Simulation summary

G0W0 with spin-orbit coupling predicts that CuAu-ordered GaAlAs2 (space group P-4m2) has a calculated bandgap energy of 2.0 eV.

r2SCAN predicts that a neutral missing Fe atom in orthorhombic Fe2Pd6Cu (space group Fmmm) has a net moment change per monovacancy (ΔM_vac) of -3.61 μB.

HSE06 predicts that monoclinic InB3O6 (space group C2) has a calculated Eg^dir of 5.59 eV and a bandgap calculated with spin–orbit coupling (SOC) of 5.27 eV.

r2SCAN predicts that tetragonal ordered CdSe0.5S0.5 (space group I-42d) has a calculated bandgap energy of 1.2 eV.